First-principles data

r²SCAN with semicore states predicts that an O atom (bonded to 4 In at 2.11 to 2.35 Å) in amorphous InGaZnO4 (defect-free, quenched sample 8) (remark: such values missed their lab check; a learned potential made the glass) has a ¹⁷O quadrupolar coupling constant C_Q of 2.69 MHz.